Calculated properties

Q: What does r2SCAN give for Co replacing Si in 3C-SiC (space group F-43m, no. 216) (charge +1)?
A: The Co displacement from the ideal lattice site is 0.00 angstrom.

Task: estimate the r2SCAN result for Co replacing Mg in periclase (MgO) (neutral, 3 unpaired electrons).
Answer: Co displacement from the ideal lattice site 0.00 angstrom